DFT results

We ran r2SCAN+D3(BJ) on an atomically thin sheet of Re2STe3 (space group P-1) (1-layer-thick film) and found that its theoretical bandgap energy is 1.06 eV.